adsorbed C2 on the Si-terminated (10-12) surface of NbSi2 at a preadsorbed Si coverage of 11.7 atoms nm⁻², 1.53 nm² cell | RPBE//rev-vdW-DF2 (remark: the same calculation in rev-vdW-DF2 missed its lab check on clean surfaces; the surface itself rearranges; the layer rearranges into a lower form than its reference) | ΔE_form (ref. CH4(g) and H2(g)): 4.53 eV | ΔE_ads relative to the clean surface (positive = weaker adsorption): 0.66 eV
nitrogen substituting for oxygen near the interface of amorphous HfO2 on amorphous InGaZn4O7, 1.7 Å into the amorphous HfO2 from interface 2, at a site bonded to 3 Hf, Fermi level at the VBM of amorphous InGaZn4O7, against N2 molecules and O2 molecules | HSE06 (remark: one site in one model; includes a wider rearrangement of the stack; not checked against measurements) | formation energy of the -1 charge state: 7.12 eV
silicon substituting for aluminum near the interface of amorphous Al2O3 on amorphous InGaZn4O7, 5.2 Å into the amorphous Al2O3 from interface 1, at a site bonded to 4 O, Fermi level at the VBM of amorphous InGaZn4O7, against Si and fcc Al | HSE06 (remark: one site in one model; a hybrid's energy for a metal is a doubtful reference; not checked against measurements) | formation energy of the +1 charge state: -1.44 eV
SiH3SiH2SiH2 adsorbed on Ni-terminated δ-Ni2Si(100) (axes b < a < c) precovered with 5.7 Cl per nm², 1.05 nm² cell | optB88-vdW//rev-vdW-DF2 (remark: the same calculation in rev-vdW-DF2 missed its lab check on clean surfaces; an adsorbate has partly split) | ΔE_form (ref. SiH4(g) and H2(g)): -1.52 eV | ΔE_ads relative to the clean surface (positive = weaker adsorption): 1.77 eV
fluorine substituting for oxygen in amorphous Ga2O3, at an O site originally bonded to Ga at 1.84 Å, Ga at 1.84 Å, Ga at 1.91 Å, Fermi level at the conduction band minimum, against ½F2 and ½O2 | DD-PBE0 (remark: a learned potential made the glass; not checked against measurements; one site in one model; may include the glass's own relaxation; includes a lasting rearrangement of the glass) | energy required to form the defect in charge state +1: 1.14 eV
zirconium substituting for aluminum near the interface of amorphous ZrO2 on amorphous Al2O3, 5.0 Å into the amorphous Al2O3 from interface 1, at a site bonded to 5 O, Fermi level at the VBM of amorphous ZrO2, against hcp Zr and fcc Al | HSE06 (remark: one site in one model; a hybrid's energy for a metal is a doubtful reference; not checked against measurements) | formation energy of the +1 charge state: -4.60 eV
interstitial-type O defect near the interface of an orthorhombic Hf0.5Zr0.5O2(100) layer on non-crystalline Al2O3, 4.1 Å into the amorphous Al2O3 from interface 1, bonded to 3 Al at charge 0, bonded to 3 Al at charge -2, Fermi level at the VBM of orthorhombic Hf0.5Zr0.5O2, against O2 molecules | r²SCAN (remark: one site in one model; its depth differs with its charge; not checked against measurements) | formation energy of the -1 charge state: 2.61 eV
interstitial O at the interfaces of SiO2 with both polar surfaces of 4H-SiC, 0.3 Å into the 4H-SiC from interface 1, the Si face, (0001), of 4H-SiC against SiO2, bonded to 1 C + 1 Si at charge 0, bonded to 2 Si at charge -2, Fermi level at the VBM of 4H-SiC, against O2 molecules | HSE06 (remark: one site in one model; not checked against measurements) | formation energy of the 0 charge state: -0.71 eV
OOH adsorbed on the (0001) surface of Ru precovered with 3.1 Me-amd per nm², 1.59 nm² cell, Me-amd: N,N'-dimethylacetamidinate | optB88-vdW//rev-vdW-DF2 (remark: the same calculation in rev-vdW-DF2 missed its lab check on clean surfaces; an adsorbed state may be short-lived) | ΔE_form (ref. H2O(g) and H2(g)): 2.76 eV
fluorine interstitial defect in amorphous In-Ga-Zn oxide of metal composition In:Ga:Zn = 3:1:1, at a site where it rests at charge -1 as a fluoride ion, with F bonded to In at 2.24 Å, In at 2.34 Å, In at 2.47 Å, Fermi level at the conduction band minimum, against ½F2 | HISS (remark: a learned potential made the glass; not checked against measurements; one site in one model) | energy required to form the defect in charge state -1: -3.71 eV
F on O's site in amorphous In-Ga-Zn oxide (In:Ga:Zn = 2:3:1), at an O site originally bonded to Ga at 1.86 Å, Ga at 1.87 Å, In at 2.30 Å, Fermi level at the conduction band minimum, against ½F2 and ½O2 | HSE06 (relaxed in HSE06) (remark: a learned potential made the glass; not checked against measurements; one site in one model; includes a lasting rearrangement of the glass) | energy required to form the defect in charge state +1: -0.69 eV
Zr(N(CH3)2)3Cp adsorbed on Al-terminated D023-ZrAl3(110) | optB88-vdW//rev-vdW-DF2 (remark: the same calculation in rev-vdW-DF2 missed its lab check) | formation energy referenced to the free CpZr(N(CH3)2)3 molecule: -1.74 eV | reaction energy to form it from solid zirconium and gaseous CH4, NH3 and H2: 7.07 eV
SiH2Cl adsorbed on silicon-terminated RhSi(011) with the MnP structure (lattice axes b < a < c) and a precoverage of 20.2 Rh per nm², 1.58 nm² cell | r2SCAN+rVV10//rev-vdW-DF2 (remark: the same calculation in rev-vdW-DF2 missed its lab check on clean surfaces; a bond is so stretched that an adsorbate may be little more than its pieces; an adsorbed state may be short-lived) | formation energy taking SiH4(g), HCl(g) and H2(g) as reference states: -3.97 eV
oxygen interstitial defect in amorphous In-Ga-Zn oxide of metal composition In:Ga:Zn = 1:3:6, at a site where it rests at charge 0 as a peroxide ion, with O bonded to Zn at 1.96 Å, Zn at 1.98 Å, and O bonded to Zn at 2.01 Å, Zn at 2.07 Å, Fermi level at the conduction band minimum, against ½O2 | HSE06 (remark: a learned potential made the glass; not checked against measurements, and a related check on crystals missed; a single hole may be bound too weakly; one site in one model) | energy required to form the defect in charge state -1: 0.06 eV
Cu atom on Al-terminated θ-CuAl2 (001) in the presence of 19.2 adsorbed H per nm², 1.46 nm² cell | r2SCAN+rVV10//rev-vdW-DF2 (remark: the same calculation in rev-vdW-DF2 missed its lab check on clean surfaces) | E_f vs. bulk Cu: -0.47 eV
an Al vacancy near the interface of Si3N4 on the polar faces of Al0.25Ga0.75N, 3.2 Å into the Al0.25Ga0.75N from interface 1, the metal face, (0001), of Al0.25Ga0.75N against Si3N4, at a site bonded to 4 N, Fermi level at the VBM of Al0.25Ga0.75N, against fcc Al | r²SCAN (remark: one site in one model; not checked against measurements) | formation energy of the 0 charge state: 9.04 eV
interstitial O in amorphous InGaZnO4 of low density (5.53 g/cm³), at a site where it rests at charge 0 as a peroxide ion, with O bonded to In at 2.29 Å, In at 2.29 Å, and O bonded to In at 2.12 Å, In at 2.22 Å, In at 2.31 Å, Fermi level at the conduction band minimum, against ½O2 | HSE06 (remark: a learned potential made the glass; not checked against measurements, and a related check on crystals missed; one site in one model; a lower form exists) | energy required to form the defect in charge state -2: -1.17 eV
O adatom on Ir(111) precovered with 3.9 CO per nm², 1.03 nm² cell | RPBE//rev-vdW-DF2 (remark: the same calculation in rev-vdW-DF2 missed its lab check on clean surfaces) | ΔE_form (ref. H2O(g) and H2(g)): 0.92 eV | ΔE_ads relative to the clean surface (positive = weaker adsorption): 0.07 eV
cyclo[CH(SiI)CHCHCHCH] adsorbed on Si-terminated C49-TiSi2(021) (axes a < c < b) | r2SCAN+rVV10//rev-vdW-DF2 (remark: the same calculation in rev-vdW-DF2 missed its lab check; some starts fell apart, so it may be short-lived) | formation energy ΔE_f with respect to gaseous HI, SiH4, CH4 and H2: 4.26 eV
Ni(CH2CHCH2)Cp adsorbed on Al/Ni-terminated NiAl(110) precovered with 10.7 H per nm², 0.94 nm² cell | r2SCAN+rVV10//rev-vdW-DF2 (remark: the same calculation in rev-vdW-DF2 missed its lab check on clean surfaces) | formation energy against Ni(CH2CHCH2)Cp(g): -0.61 eV | ΔE_ads relative to the clean surface (positive = weaker adsorption): 0.06 eV
O vacancy near the interface of Hf0.5Zr0.5O2/SiO2 on Si(001), 3.6 Å into the amorphous Hf0.5Zr0.5O2 from interface 2, the first interface of SiO2 with Hf0.5Zr0.5O2, at a site bonded to 1 Hf + 3 Zr, Fermi level at the VBM of Si, against O2 molecules | HISS (remark: one site in one model; the defect moves or rebonds away from this site; not converged with the cell's size; a lower structure may be missing; not checked against measurements) | formation energy of the +2 charge state: 2.81 eV
SiH3SiHSiH3* on Ni/Si-terminated NiSi(111) bearing 1.9 pre-adsorbed 1-dimethylamino-2-propoxide (dmap) ligands per nm², 1.54 nm² cell, dmap: 1-dimethylamino-2-propoxide | optB88-vdW//rev-vdW-DF2 (remark: the same calculation in rev-vdW-DF2 missed its lab check on clean surfaces; the layer has a lower arrangement that the search missed) | ΔE_form (ref. SiH4(g) and H2(g)): -0.90 eV
N on O's site near the interface of SiO2 on Si(001), 1.3 Å into the amorphous SiO2 from interface 2, at a site bonded to 2 Si, Fermi level at the VBM of Si, against N2 molecules and O2 molecules | HSE06 (remark: one site in one model; includes a wider rearrangement of the stack; not checked against measurements) | formation energy of the +1 charge state: 5.19 eV | formation energy of the 0 charge state: 4.83 eV | formation energy of the -1 charge state: 4.57 eV
Ru(cyclo[CCHCHCHCHCH])(chd) adsorbed on Al/Ru-terminated RuAl(110), chd: 1,3-cyclohexadiene | RPBE//rev-vdW-DF2 (remark: the same calculation in rev-vdW-DF2 missed its lab check; an adsorbate's ring lies on the surface, and has nearly left its metal) | formation energy w.r.t. Ru(s) + CH4(g) + H2(g): 14.71 eV